First-principles data

At the DFT-PBEsol level, ordered Ge₀.₅Si₀.₅O₂ in I4₁md (-0.5% strain applied along the [110] axis) shows a mh* (harmonic average over directions) of 1.238 m_e, an elastic strain energy of 0.182 meV per atom and a uniaxial stress σ (positive in tension) of -1.125 GPa. According to DFT-PBE, AlBN₂ in Cm (under biaxial strain of -1% in the (001) plane) (remark: doubtful) has a mh* (harmonic average over directions) of 0.939 m_e.